| Crystal | Symmetry | System | Theory | Remark | Highest-frequency Γ mode without LO–TO splitting [cm-1] |
|---|---|---|---|---|---|
| GeSi6C | P3m1 | (0001)-plane biaxial strain: +1% | PET-MAD-S 1.6 (machine-learned potential) | without LO-TO splitting | 663 |
| ZnPdV4 | P4/mmm | lattice fixed to that of V4NiZn | HSE06 hybrid DFT | without LO-TO splitting | 353 |
| Zn2TeSe | Cm | +1.6% biaxial strain in the (001) plane | GGA-PBEsol | without LO-TO splitting | 234 |
| ZnSiSb2 | I-42d | - | r2SCAN meta-GGA | without LO-TO splitting | 341 |